First-principles data

| formula | symmetry | functional | magnetization M [Bohr magnetons per atom] |
|---|---|---|---|
| MnPTe3 | C2/m | SCAN | 0.80 |